Computed values

Formula  System  Theory  Remark  Result
isolated S⁰–Cl⁰ atom pair  lowest electronic state found, classical scattering, repulsive part of the potential, vs. center-of-mass energy  scalar-relativistic CCSD(T)  not checked against measurements  transport cross section at 100 eV 3.26 Å²; transport cross section at 300 eV 1.85 Å²; transport cross section at 1000 eV 0.800 Å²; transport cross section at 3000 eV 0.342 Å²
OH-substituted 1T-HfS<sub>2</sub> single layer, OH on the S sublattice, free-standing  -  HSE06  a carrier spreads over the cell; such sites, shapes and spins missed their lab check  M<sub>tot</sub> (spin only, q = 0) 1 Bohr magnetons